First-principles data

Formula & System & Method & Result \\
\hline
(Mg,Nb)-codoped HfO$_2$ in the non-polar Pbcn phase, with Mg on 6.25% and Nb on 12.5% of cation sites & 0 GPa, Hf$_{26}$Nb$_4$Mg$_2$O$_{64}$ quasirandom supercell, single configuration & r2SCAN+rVV10 & mean Bader charge of Nb 2.90 e; mean Bader charge of Hf 2.73 e; mean Bader charge of Mg 1.77 e; mean Bader charge of O -1.35 e \\
(Ca, Nb) co-doped monoclinic ZrO$_2$ (P21/c) with 6.25% Ca and 12.5% Nb on the cation sites & 0 GPa, Zr$_{26}$Nb$_4$Ca$_2$O$_{64}$ quasirandom supercell, single configuration & r2SCAN+rVV10 & mean Bader charge of Nb 2.86 e; mean Bader charge of Zr 2.68 e; mean Bader charge of Ca 1.58 e; mean Bader charge of O -1.32 e \\